Simulation summary

- the gas-phase oxidative addition Ir(EtCp)(CO) + CH3CH2I → Ir(C2H5)(EtCp)I(CO): ωB97X-D3(BJ) C-I distance (broken bond, in the product) 3.27 Å, C-I Mayer bond order (broken bond, in the product) 0.02, Ir-C distance (new bond in the product) 2.11 Å, Ir-C Mayer bond order (new bond in the product) 0.89, Ir-I distance (new bond in the product) 2.63 Å, Ir-I Mayer bond order (new bond in the product) 0.80
- the gas-phase oxidative addition Ir(hfac)(CO)2 + CH3CH2I → Ir(C2H5)(hfac)I(CO)2, hfac: hexafluoroacetylacetonate: ωB97X-D3(BJ) (remark: the path may end in a higher isomer of the product) C-I distance (broken bond, in the product) 4.81 Å, C-I Mayer bond order (broken bond, in the product) 0.16, Ir-C distance (new bond in the product) 2.11 Å, Ir-C Mayer bond order (new bond in the product) 0.82, Ir-I distance (new bond in the product) 2.71 Å, Ir-I Mayer bond order (new bond in the product) 0.68
- transition state of the gas-phase oxidative addition Rh(Me-amd)(CO)2 + CH3CH2I → Rh(Me-amd)(C2H5)I(CO)2, singlet path; Me-amd: N,N'-dimethylacetamidinate: ωB97X-D3(BJ) C-I distance (breaking bond) 2.55 Å, C-I Mayer bond order (breaking bond) 0.61, Rh-C distance (forming bond) 2.64 Å, Rh-C Mayer bond order (forming bond) 0.32, Rh-I distance (forming bond) 2.74 Å, Rh-I Mayer bond order (forming bond) 0.61